Crystal; Theory; Remark; Harmonic ΔG_ads at 200 °C, 10 Pa [eV]; Harmonic ΔG_ads at 300 °C, 10 Pa [eV]; Harmonic ΔG_ads at 400 °C, 10 Pa [eV]
AlH(CH3)I adsorbed on Al/Cu-terminated η2-CuAl(001) (axes b < c < a); r²SCAN+rVV10//rev-vdW-DF2; the same calculation in rev-vdW-DF2 missed its lab check on binding energies; -0.97; -0.69; -0.42
CH3CH(CH3)CH3 on aluminum-terminated D0₂₃-structured ZrAl3(110); rev-vdW-DF2; this method missed its lab check on binding energies; 0.72; 0.93; 1.14
Al(CH3)2Cp adsorbed on Al-terminated NiAl(100); optB88-vdW//rev-vdW-DF2; "the same calculation in rev-vdW-DF2 missed its lab check on binding energies; an adsorbate's ring lies on the surface, and has nearly left its metal"; -1.28; -0.95; -0.63
atomic I adsorbed on Al/Cu-terminated θ-CuAl2(101); optB88-vdW//rev-vdW-DF2; the same calculation in rev-vdW-DF2 missed its lab check on binding energies; -1.87; -1.66; -1.46
CH2CCHCCH/Ir(100); RPBE//rev-vdW-DF2; the same calculation in rev-vdW-DF2 missed its lab check on binding energies; -2.63; -2.29; -1.96
HI adsorbed on the Al-terminated Ni2Al3(10-11) surface; optB88-vdW//rev-vdW-DF2; "the same calculation in rev-vdW-DF2 missed its lab check on binding energies; some starts fell apart, so it may be short-lived"; 0.57; 0.78; 0.99
SiCl4 adsorbed on Rh(100); optB88-vdW//rev-vdW-DF2; the same calculation in rev-vdW-DF2 missed its lab check on binding energies; 0.46; 0.69; 0.92
CH3CH(CH3)NCHCH3(ads) on the mixed Ni–Si termination of NiSi(010) (unit cell edges b < a < c); RPBE//rev-vdW-DF2; the same calculation in rev-vdW-DF2 missed its lab check on binding energies; 0.69; 0.99; 1.29
Zn(C2H5)2/Pt(111); optB88-vdW//rev-vdW-DF2; "the same calculation in rev-vdW-DF2 missed its lab check on binding energies; some starts fell apart, so it may be short-lived"; -0.43; -0.18; 0.06